Calculated properties

At the ωB97M-V/SMD//B3LYP-D4 with no outer waters level, [TeOF$_{4}$]²⁻ in aqueous solution (singlet, square-pyramidal) shows a Wiberg bond order from Te to F of 0.36 and a Wiberg bond order from Te to oxo of 1.12.